Simulation summary

AlCu3O6Sc2 [C2/m] | DFT (r2SCAN) | mean lattice thermal conductivity at 300 K: 18.09 W/(m K) | mean lattice thermal conductivity at 300 K with a single isotope of each element: 18.27 W/(m K)